Calculated properties

HgBiOTe (space group C2)
functional: DFT-PBEsol
volume: 23.3 Å³ per atom

anti-ThCr2Si2-type Gd2BiO2, +2% biaxial strain parallel to (001)
functional: BLYP+U
density of states within about 0.2 eV of the Fermi level: 0.138 states/eV per atom
spin polarisation near the Fermi level: -0.88 %
largest spin moment on one atom: 6.849 μB